When a Na_{Ga} center in α-gallium(III) nitride (Q = -1, S = 1/2, point group ~Cs) is calculated with r2SCAN on HSE06 geometries, the net unpaired spin on all gallium atoms combined is -0.02 electrons, the net unpaired spin on all nitrogen atoms combined is 1.00 electrons and the net unpaired spin on all sodium atoms combined is 0.02 electrons.
We ran PBEsol on HSE06 geometries on a V_{Zn} center in IGZO (InGaZnO₄) in No. 10 (Ga/Zn order: rows, net charge: +1, spin: 1/2, symmetry: ~C1) (remark: the state is in doubt) and found that its net unpaired spin on all gallium atoms combined is 0.00 electrons, its net unpaired spin on all indium atoms combined is 0.01 electrons, its net unpaired spin on all oxygen atoms combined is 0.97 electrons and its net unpaired spin on all zinc atoms combined is 0.03 electrons.